monoclinic HfO₂, carbon–zirconium complex (C_O–Zr_Hf), charge -1, spin 1/2, on the O site with 4 Hf at a mean 2.20 Å, about C1 symmetry, nucleus: Hf with 6 O at 2.08 to 2.24 Å and 1 C at 2.21 Å, 2.21 Å from the atom with the most spin | HSE06 hybrid DFT (remark: this charge is never the stable one) | site spin magnetisation (Voronoi-cell integration) -0.002 electrons | net s-electron spin within the atom's projector augmented-wave sphere -0.001 electrons | Np↑ − Np↓ in the atom's PAW sphere -0.001 electrons | d-orbital spin population in the atom's PAW sphere -0.004 electrons
4H-SiC, carbon–titanium complex (C_Si–Ti_Si), 4H polytype, charge -1, spin 1/2, on the quasi-cubic site of Si and the quasi-cubic site of Si, about C1 symmetry, nucleus: Si with 4 C at 1.83 to 1.90 Å, 3.15 Å from the atom with the most spin | DD-PBE0 on HSE06 geometries | site spin magnetisation (Voronoi-cell integration) 0.010 electrons